Simulation summary

With r2SCAN+rVV10, we obtain for a Si atom (bonded to 4 O) of intact adsorbed Si(OEt)4 on bare Al(111) (coverage 0.91 per nm²) a shortest bond length Si-O of 1.61 Å, a longest bond length Si-O of 1.66 Å and a height above the adsorbate-free surface's top heavy atom of 3.5 Å.

Calculations on a surface Si atom (bonded to 3 O and F, and to N of the adsorbate; 0.9 Å below the adsorbate-free surface's top heavy atom) beside intact adsorbed Mo(NtBu)2(NMe2)2 on a-SiO2 with F coverage of 4.1 nm⁻² (θ = 0.69 nm⁻²) with r2SCAN+rVV10 (remark: one small patch, and a learned potential made the glass; the surface is metastable, as it has a lower form) yield a shortest bond length Si-O of 1.66 Å, a longest bond length Si-O of 1.75 Å, a bond length Si-F of 1.67 Å and a bond length Si-N (to the adsorbate) of 1.93 Å.